Calculations on gaseous Zr(OMe)4(OH2) (name: aquatetramethoxozirconium) with r2SCAN-D4//ωB97X-D3(BJ) (remark: not checked against measurements; the ion is at best metastable) yield an EA_ad (anion is a loosely bound fragment complex) of -0.22 eV and an anion VDE (anion is a weakly bound complex of fragments) of 1.46 eV.
Calculations on gaseous GaMe2(NEt2) (name: (diethylamido)dimethylgallium) with PBE0-D3(BJ)//ωB97X-D3(BJ) (remark: not checked against measurements; the ion is at best metastable) yield an adiabatic electron affinity (AEA) of -0.18 eV and a vertical photodetachment energy of the anion of 0.60 eV.
With B2GP-PLYP-D3(BJ)//ωB97X-D3(BJ), we obtain for gaseous LaF (name: lanthanum monofluoride) (remark: not checked against measurements; spin-contaminated) an adiabatic electron affinity (AEA) of 0.67 eV and a vertical photodetachment energy of the anion of 0.76 eV.
With CCSD(T)//ωB97X-D3(BJ), we obtain for gaseous Ru(OH) (name: hydroxoruthenium) (remark: not checked against measurements; a ground state's spin is unsure) an adiabatic electron affinity (AEA) of 1.24 eV.
Calculations on gaseous SiH2(NMe3) (name: dihydrido(trimethylamine)silicon) with ωB97M-V//ωB97X-D3(BJ) (remark: not checked against measurements; the ion is at best metastable; a dipole-bound anion wouldn't show in this basis) yield an EA_ad (anion is a loosely bound fragment complex) of -0.21 eV.
Calculations on gaseous SnH2(NH2)2 (name: diamidodihydridotin) with ωB97M-V//ωB97X-D3(BJ) (remark: not checked against measurements; the ion is at best metastable) yield an adiabatic electron affinity (AEA) of -0.25 eV and a vertical photodetachment energy of the anion of 1.10 eV.
With ωB97M-V//ωB97X-D3(BJ), we obtain for gaseous SiI(NMe2)3 (name: tris(dimethylamino)iodosilane) (remark: not checked against measurements; the ion is at best metastable; a dipole-bound anion wouldn't show in this basis) an adiabatic electron affinity (AEA) of -0.30 eV.
With PBE0-D3(BJ)//ωB97X-D3(BJ), we obtain for gaseous MnI(CO)4 (name: tetracarbonyliodomanganese) (remark: not checked against measurements) an adiabatic electron affinity (AEA) of 2.58 eV.